First-principles data

According to r2SCAN+rVV10, V(N)^{×} (site 4 of 8) in indium gallium aluminum nitride (In3GaAl4N8) (P3m1, No. 156) (48 atoms per supercell) has a net μ_spin per cell of 1 μ_B and a maximum atom-resolved spin moment of 0.066 μ_B.

According to r2SCAN+SOC, Ga substituting for Cu in Cu2ZnSnSe4 (I-42m) (1 in 10) has a calculated largest energy gap near the Fermi level of 0.341 eV and a calculated energy separation between the highest filled and lowest empty states of 0.000 eV. Measurements on undoped Cu2ZnSnSe4 (I-4) find a band gap of 1.0 eV (direct).